Computed values

1. Bi2Na2S3Te in #8: PET-OMat-S (machine-learned potential) cell volume per atom 26.8 A^3/atom